Computed values

YFeIrSi2 (I-4m2) by DFT (r2SCAN) → N(EF) with SOC 0.48 per eV per atom, cohesive energy Ec including the spin-orbit interaction 5.73 eV/atom
Pd2SbTe (P-6m2) by DFT (r2SCAN) → N(EF) with SOC 0.49 per eV per atom
La3Pt3Ga (C2/m) by DFT (r2SCAN) → N(EF) with SOC 0.65 per eV per atom
Ta2Cr (Cmcm) by DFT (r2SCAN) → N(EF) with SOC 0.89 per eV per atom, cohesive energy Ec including the spin-orbit interaction 6.09 eV/atom
V3PdPt4 (Pmmm) by DFT (r2SCAN) → N(EF) with SOC 0.71 per eV per atom
Ba3Pt2In3 (Cmcm) by DFT (r2SCAN) → N(EF) with SOC 0.68 per eV per atom
Sr2Rh2Sn3 (C2/m) by DFT (r2SCAN) → N(EF) with SOC 0.47 per eV per atom
Ta2Ru3Ga (Cmmm) by DFT (r2SCAN) → N(EF) with SOC 0.56 per eV per atom